First-principles data

Formula, Symmetry, Functional, Result, lab value
sodium hexachlorostannate (Na2SnCl6), Pnnm, DFT-HSE06, magnetic moment 0.00 μB per atom, -
AlGa2InO6, Pna21, r2SCAN with independent particles and HSE06's gap, Abbe number 40.8; spread of the onset of absorption between polarisations 0.09 eV; electronic permittivity by independent particles 3.44; limiting solar efficiency of a film 500 nm thick 0.0 %; absorption coefficient at 589 nm 0.00 per μm, -
cobalt sulfarsenide (CoAsS), P213, DFT-r2SCAN, density 6.41 g/cm³; energy above competing phases 12 meV/atom; cohesive energy 3.97 eV/atom, density = 6330 kg/m³ (cobaltite)
Pt7Ho3Ge4, C2/m, linear response in r2SCAN, electron-phonon coupling λ 0.56, -